[r²SCAN+rVV10] monolayer AlInSe₃ in the α-In₂Se₃ structure with atomic sequence Se–Al–Se–In–Se from bottom to top, the polar form is the one with its fourfold metal below, uniform polarization reversal at fixed lattice, starting with the fourfold metal below and sixfold above, s is the path length over all atoms (remark: not checked against measurements): change in electrostatic potential from the vacuum below to the vacuum above at s = 2.45 Å along the path = -0.17 V, change in electrostatic potential from the vacuum below to the vacuum above at s = 2.84 Å along the path = 0.57 V, change in electrostatic potential from the vacuum below to the vacuum above at s = 3.25 Å along the path = 1.04 V, change in electrostatic potential from the vacuum below to the vacuum above at s = 3.64 Å along the path = 1.30 V, change in electrostatic potential from the vacuum below to the vacuum above at s = 4 Å along the path = 1.44 V, change in electrostatic potential from the vacuum below to the vacuum above at s = 4.36 Å along the path = 1.52 V